Simulation summary

r²SCAN+rVV10 run on titanium diselenide (Fd-3m), element: Mg finished: average binding energy of interstitial Mg = 1.74 eV, average Mg intercalation voltage = 0.87 V, volume expansion upon Mg insertion = 5.7 %, magnesium uptake in atoms per formula unit = 0.25, energy of the Mg-filled structure relative to competing phases = 43 meV/atom